Computed values

* Zr₄Cu₂In₅ intermetallic in #10: r²SCAN nearest neighbours (Cu–Cu) 2.56 Å, nearest neighbours (Zr–Cu) 2.75 Å, nearest neighbours (Cu–In) 2.80 Å, nearest neighbours (In–In) 2.94 Å
* TlAg₂AsO₄ in #121: r²SCAN nearest neighbours (As–O) 1.70 Å, nearest neighbours (Ag–O) 2.35 Å, nearest neighbours (Tl–O) 2.92 Å
* lithium chromium diphosphate (LiCrP₂O₇) in #5: r²SCAN+U nearest neighbours (P–O) 1.50 Å, nearest neighbours (Cr–O) 1.96 Å, nearest neighbours (Li–O) 2.06 Å
* CdSeO₄·H₂O in #14: r²SCAN nearest neighbours (H–O) 0.99 Å, nearest neighbours (Se–O) 1.63 Å, nearest neighbours (Cd–O) 2.25 Å